Calculated properties

PET-OMat, on slabs that it relaxed and DFT didn't run on zincblende Ge0.5Si0.5 (F-43m) finished: weighted surface energy of the Wulff shape (slabs relaxed by MLIP only) = 1.16 J m-2, A_hkl/A_total of the dominant {hkl} form in the Wulff construction (MLIP-only slab relaxation) = 42 %, equilibrium crystal shape (ECS) flatness with MLFF-only slab relaxation = 1, equilibrium morphology elongation from slabs optimized solely with a machine-learned force field = 1, sphericity of the equilibrium crystal shape (MLIP-only slab relaxation) = 0.98